First-principles data

| Formula | Space group | Method | Remark | Lattice thermal conductivity (κ$_{xx}$ + κ$_{yy}$ + κ$_{zz}$)/3 at room temperature with one isotope per element [W/m·K] |
|---|---|---|---|---|
| PbGe | Imm2 | DFT-PBEsol | doubtful; metallic, and in good metals electrons carry most of the heat; the lattice part leaves out scattering by electrons, so may be too high | 3.755 |
| SiGe3C4 | P-43m | DFT (r2SCAN) | doubtful: two programs disagree under PBEsol | 303.5 |
| BaCaAuAs | F-43m | DFT-PBEsol | doubtful: two programs disagree under PBEsol | 0.683 |
| aluminium antimonide (AlSb) | P4$_{2}$/mnm | DFT-PBEsol | doubtful: two programs disagree under PBEsol | 12.32 |